DFT-r2SCAN run on tetragonal ordered ZnS0.75Se0.25 (P-4m2, no. 115), pressurized to 16 GPa finished: min. optical phonon freq. at Γ (imag. as negative) = 50.37 1/cm, mean electronic dielectric constant ε_∞ = 5.744, n_∞ (orientational average) = 2.397, signed birefringence (n_ε − n_ω) = -0.003
HLE17 run on triclinic AgZnInTe3 (P1, no. 1) finished: theoretical E_gap = 0.64 eV
rev-vdW-DF2 run on rhombohedral HfSeH2 (R3m, no. 160), -2.25% biaxial strain in (0001), no Poisson relaxation (remark: doubtful: the gap is so narrow that the bands may be crossed or inverted) finished: theoretical smallest direct gap = 0.480 eV
DFT-HSE06 run on orthorhombic Zr4RhCu (Cmmm, no. 65) (remark: without LO-TO splitting) finished: highest Γ-point phonon frequency = 232 1/cm
DFT-HSE06 run on tetragonal Pd2InHf (P4/mmm, no. 123) finished: N(E) within ~0.2 eV of E_F = 0.344 states/eV per atom, average Fermi velocity = 5.403 10⁵ m/s
DFT-PBEsol run on Cs2SrCaCl6 (Fm-3m) (remark: without LO-TO splitting) finished: highest Γ-point phonon frequency = 270 1/cm
DFT-HSE06 run on monoclinic Hf3SnS8 (P2, no. 3) finished: mixing enthalpy with respect to Pbcn SnS2 and Pbcn HfS2 = 5.917 meV per atom
PET-MAD-S 1.6 (machine-learned potential) run on tetragonal Cs2SeI4 (I4/mmm, no. 139) finished: compression modulus = 8 GPa